Q: What does r2SCAN on r2SCAN+rVV10 geometries give for a surface Cu atom (bonded to 9 Cu, and to O of the adsorbate; 0.1 Å above the adsorbate-free surface's top heavy atom; one of 2 alike) beside the adsorbed product of the step MoO2Cl2 → MoO2Cl* + Cl* on uncovered (111) face of copper (surface coverage 1.14 nm⁻²) (remark: the product may have lower forms)?
A: The ground-state Bader charge of Cu is 0.14 e and the final-state Bader charge of Cu, including the core-hole charge is 0.64 e.